According to HSE06 ΔSCF on r2SCAN+rVV10 geometries, a Cl atom (in ClH2Si; bonded to Si, and to Al of the surface) of reacted SiH2Cl2 (split into ClH2Si (on Al and F) and Cl (on Al)) on AlN(0001) surface with three F atoms per four surface Al atoms (coverage 1.00 per nm²) (remark: not checked against measurements; the slab has an unscreened polarization field; other products may be lower) has a Cl 2p3/2 BE shift (reference: Cl attached to Si in SiH2Cl2 vapor) of 0.70 eV.